Simulation summary

DFT (r2SCAN) run on amorphous Sn-Zn-O (Sn:Zn = 1:2) (remark: a learned potential made the glass; not checked against measurements) finished: average Sn–O bond distance = 2.078 Å, average Zn–O bond distance = 2.019 Å, average number of nearest neighbors per Sn atom = 5.72, average number of nearest neighbors per Zn atom = 4.24, average number of nearest neighbors per O atom = 3.55